DFT results

With HSE06 hybrid DFT, we obtain for TaGeSe2 [#187] a bulk modulus B0 of 70 GPa.

Calculations on KO [#187] with HSE06 hybrid DFT yield a theoretical density of 2.434 g cm⁻³, an average nearest-neighbor distance of 2.133 Å, a lattice constant a of 4.257 Å, a length of lattice vector c of 4.790 Å and a K-site bond length averaged over the 6 nearest neighbours of 2.763 Å. Experiment gives KO (Cmce) a density of 2.4 g/cm³.